compound	symmetry	system	method	remark	result
Si	Fd-3m	ordered alloy with Ge substituting for 1 of 8 Si atoms, charge-neutral Si7Ge cell with P-43m symmetry, sheared on the (111) plane in the [11-2] direction, remaining stresses relaxed to zero	r²SCAN	on a k-mesh that may miss the band edges	computed bandgap E_g under 38.5% shear deformation (lowest empty minus highest filled level, zero when the guest atom adds free electrons or holes) 0.00 eV; computed bandgap E_g under 42% shear deformation (lowest empty minus highest filled level, zero when the guest atom adds free electrons or holes) 0.00 eV; computed bandgap E_g under 45.5% shear deformation (lowest empty minus highest filled level, zero when the guest atom adds free electrons or holes) 0.00 eV
AlN	P6_3mc	brittle cleavage on a (10-10) plane containing an interstitial hydrogen layer, wurtzite, 3.24 H atoms/nm² (1 per 2 primitive surface cells), charge-neutral supercell, cleaved across an interlayer spacing of 1.79 Å, both faces terminated by Al and N	r²SCAN	on a k-mesh that may miss the band edges	computed bandgap at a rigid opening displacement of 0.25 Å 1.65 eV; computed bandgap at a rigid opening displacement of 0.45 Å 1.61 eV; computed bandgap at a rigid opening displacement of 0.65 Å 1.52 eV; computed bandgap at a rigid opening displacement of 0.9 Å 1.38 eV; computed bandgap at a rigid opening displacement of 1.4 Å 1.16 eV; computed bandgap at a rigid opening displacement of 2.2 Å 1.04 eV
Σ9 (771)/(-5-57)[1-10] asymmetric tilt grain boundary in diamond-cubic C	-	-	HSE	from thin grains and few k-points, so it can be tenths of an eV off; the two grains' band edges are offset, which narrows the gap; a lower structure may exist	computed band-gap energy 3.23 eV; E_HO − E_VBM(bulk) -0.28 eV; lowest unoccupied level minus the bulk CBM -2.21 eV